{"formula": "monoclinic ordered Sc₀.₅Al₀.₅N", "sg": "C2/m, no. 12", "xc": "DFT-PBEsol", "mean distance from Al to its 6 nearest neighbours [Å]": 2.109}